Simulation summary

[harmonic transition-state theory on rev-vdW-DF2] the reaction CH2CH(O)CHCH* → CH2CHO* + C2H2* on Mo(110) (remark: this method missed its lab check on barriers; the barrier may be too low, as DFT didn't follow the whole path): log10(kf/s⁻¹) at 200 °C = 9.7, log10(kf/s⁻¹) at 300 °C = 10.3, log10(kf/s⁻¹) at 400 °C = 10.7, log10 of the reverse rate coefficient in s⁻¹ per surface site at 300 °C, for unit coverages of the reacting species = 0.3
[harmonic transition-state theory on r²SCAN+rVV10//rev-vdW-DF2] the reaction CCHCHCHC* → CHCHCHC* + C* on Ni/Si-terminated NiSi(010) (axes b < a < c) (remark: the same calculation in rev-vdW-DF2 missed its lab check on barriers; the surface itself rearranges): log10(kf/s⁻¹) at 200 °C = -2.4, log10(kf/s⁻¹) at 300 °C = 0.4, log10(kf/s⁻¹) at 400 °C = 2.3, log10 of the reverse rate coefficient in s⁻¹ per surface site at 300 °C, for unit coverages of the reacting species = -4.2
[harmonic transition-state theory on r²SCAN+rVV10//rev-vdW-DF2] surface reaction RhH(CO)2_ads → Rh(CO)2_ads + H_ads on single-crystal Rh(111) (remark: the same calculation in rev-vdW-DF2 missed its lab check on barriers; the slab's lower magnetic state isn't used): log10(kf/s⁻¹) at 200 °C = 11.7, log10(kf/s⁻¹) at 300 °C = 12.0, log10(kf/s⁻¹) at 400 °C = 12.3, log10 of the reverse rate coefficient in s⁻¹ per surface site at 300 °C, for unit coverages of the reacting species = 10.7
[harmonic transition-state theory on RPBE//rev-vdW-DF2] reaction Sc(Cp)* → Sc* + (Cp)* on Al/Sc-terminated Al3Sc(111) (remark: a much lower path may exist; DFT didn't follow the whole path): log10(kf/s⁻¹) at 200 °C = -10.4, log10(kf/s⁻¹) at 300 °C = -6.4, log10(kf/s⁻¹) at 400 °C = -3.6, log10 of the reverse rate coefficient in s⁻¹ per surface site at 300 °C, for unit coverages of the reacting species = 7.5
[harmonic transition-state theory on rev-vdW-DF2] surface reaction PF2_ads → PF_ads + F_ads on single-crystal Ru(0001) (remark: this method missed its lab check on barriers): log10(kf/s⁻¹) at 200 °C = 6.5, log10(kf/s⁻¹) at 300 °C = 7.6, log10(kf/s⁻¹) at 400 °C = 8.4, log10 of the reverse rate coefficient in s⁻¹ per surface site at 300 °C, for unit coverages of the reacting species = 5.5
[harmonic transition-state theory on rev-vdW-DF2] reaction IrO(Cp)* → IrO* + (Cp)* on Ir(211) (remark: this method missed its lab check on barriers; no saddle, as the path falls straight to the products): log10(kf/s⁻¹) at 200 °C = 13.0, log10(kf/s⁻¹) at 300 °C = 13.1, log10(kf/s⁻¹) at 400 °C = 13.1, log10 of the reverse rate coefficient in s⁻¹ per surface site at 300 °C, for unit coverages of the reacting species = 3.9
[harmonic transition-state theory on rev-vdW-DF2] reaction Ta(HN(CH3)2)(N(CH3)2)(NH2)* → Ta(N(CH3)2)(NH2)* + HN(CH3)2* on N-terminated ε-TaN(10-11) (remark: this method missed its lab check on barriers): log10(kf/s⁻¹) at 200 °C = 6.3, log10(kf/s⁻¹) at 300 °C = 7.7, log10(kf/s⁻¹) at 400 °C = 8.8, log10 of the reverse rate coefficient in s⁻¹ per surface site at 300 °C, for unit coverages of the reacting species = 1.5
[harmonic transition-state theory on rev-vdW-DF2] dissociation of adsorbed Cp into cyclo[CCHCHCHCH]* and H* on the Al/Ni-terminated NiAl(110) surface (remark: this method missed its lab check on barriers; the barrier may be too low, as DFT didn't follow the whole path): log10(kf/s⁻¹) at 200 °C = 4.3, log10(kf/s⁻¹) at 300 °C = 6.1, log10(kf/s⁻¹) at 400 °C = 7.4, log10 of the reverse rate coefficient in s⁻¹ per surface site at 300 °C, for unit coverages of the reacting species = 7.6
[harmonic transition-state theory on r²SCAN+rVV10//rev-vdW-DF2] CH3NH(ads) → CH3(ads) + NH(ads) on Si-terminated t-MoSi2(112) (remark: the same calculation in rev-vdW-DF2 missed its lab check on barriers): log10(kf/s⁻¹) at 200 °C = -9.8, log10(kf/s⁻¹) at 300 °C = -5.8, log10(kf/s⁻¹) at 400 °C = -2.9, log10 of the reverse rate coefficient in s⁻¹ per surface site at 300 °C, for unit coverages of the reacting species = -13.4
[harmonic transition-state theory on RPBE//rev-vdW-DF2] dissociation of adsorbed SiBr2Cl2 into SiBr2Cl* and Cl* on Si-terminated Mo5Si3(110) (remark: the reactant is unbound in this method, so this means little): log10(kf/s⁻¹) at 200 °C = 4.5, log10(kf/s⁻¹) at 300 °C = 5.9, log10(kf/s⁻¹) at 400 °C = 6.9
[harmonic transition-state theory on r²SCAN+rVV10//rev-vdW-DF2] the reaction AlHCl* → AlCl* + H* on Al-terminated Al3Ta(110) (remark: the same calculation in rev-vdW-DF2 missed its lab check on barriers): log10(kf/s⁻¹) at 200 °C = 5.5, log10(kf/s⁻¹) at 300 °C = 6.9, log10(kf/s⁻¹) at 400 °C = 7.9
[harmonic transition-state theory on optB88-vdW//rev-vdW-DF2] reaction TiCp(NH)Cl* → TiCpNCl* + H* on N/Ti-terminated TiN(100) (remark: the same calculation in rev-vdW-DF2 missed its lab check on barriers): log10(kf/s⁻¹) at 200 °C = -2.4, log10(kf/s⁻¹) at 300 °C = 0.2, log10(kf/s⁻¹) at 400 °C = 2.1, log10 of the reverse rate coefficient in s⁻¹ per surface site at 300 °C, for unit coverages of the reacting species = 6.9